Calculated properties

RPBE on rescaled r2SCAN geometries predicts that one fluorine atom introduced into the amorphous WSi$_2$ structure (averaged over cells, 50% occupancy of the most stable site in equilibrium with ideal F$_2$ gas) (remark: not checked against measurements; a cell of the glass isn't fully settled; a most stable site has a host atom moved to another place, and a lower one may have been missed; a learned potential made the glass) has a log₁₀(p/bar) of the gas at 25 °C of -68.4, a log₁₀(p/bar) of the gas at 100 °C of -52.9 and a log₁₀(p/bar) of the gas at 400 °C of -25.7.